DFT results

adsorbed MoI4 on Si-terminated tetragonal MoSi2(112); rev-vdW-DF2 (remark: some starts fell apart, so it may be short-lived); shortest Mo–Si bond length between adsorbate and surface: 2.47 Å; shortest molybdenum-molybdenum bond from adsorbate to surface: 3.18 Å; shortest I–Si bond length between adsorbate and surface: 2.65 Å; maximum Mo-I bond length within the adsorbate: 2.96 Å